Formula	Case	Functional	Remark	Result
amorphous Si3N4 with 4.3 NH2 and 4.3 NH per nm², carrying the product of N-H* + MoO2(acac)2 → N-MoO2(acac)* + Hacac	reaction MoO2(acac)* + H2 → MoHO(OH)(acac)*, 2.33 nm² cell	r2SCAN+rVV10	not checked against measurements; its edge-sharing tetrahedra may be unusually reactive; one patch of a glass that a learned potential made; the precursor's own reaction is doubtful; the reference surface relaxed to a lower form; the slab has a lower form	E$_{a}$ from the adsorbed state 1.43 eV; energy of the transition state with respect to the separated reactants 1.37 eV; ΔE, separated reactants → adsorbed products 0.45 eV
bare TiN(100)	reaction [C4H7O2]* + MoCl5 → Cl* + [C4H7O2]MoCl4* at a full inhibitor layer of butanoic acid (bound by nPrCOOH → C4H7O2* + ½ H2; 5.6 per nm²), 1.78 nm² cell	rev-vdW-DF2//r2SCAN+rVV10	not checked against measurements; from a constrained structure, not a true saddle; the adsorbed precursor is ionized, so this holds only at about one per cell	E$_{a}$ from the adsorbed state 3.83 eV